TlSn2I5 (I4/mcm): calculated and measured properties

### Density
| source | value | notes |
|---|---|---|
| r2SCAN+rVV10 | 6.06 g/cm³ | calculated |
| HSE06+D3 | 6.45 g/cm³ | calculated |
| expt. | 6.1 g/cm³ | - |
| expt. | 6.05 g/cm³ | single crystal |

### Band gap
| source | value | notes |
|---|---|---|
| HSE | 1.94 eV | calculated |
| HSE06+D3 | 1.88 eV | calculated |
| r2SCAN+rVV10 | 1.55 eV | calculated |
| expt. | 2.14 eV | indirect |